First-principles data

Task: estimate the optB88-vdW//rev-vdW-DF2 result for bond scission in adsorbed SiH₃ yielding SiH₂* + H* on the Ni/Si termination of NiSi(010) (Miller indices for b < a < c) (remark: the same calculation in rev-vdW-DF2 missed its lab check; a pose with a barely broken bond is lower).
Answer: Ea from the adsorbed reactant 0.48 eV

Q: What does rev-vdW-DF2 give for SiCl₂CH₃* → CH₃* + SiCl₂* on TiSi₂(021) (C49, Si-term., a < c < b) (remark: this method missed its lab check)?
A: The Ea from the adsorbed reactant is 1.26 eV.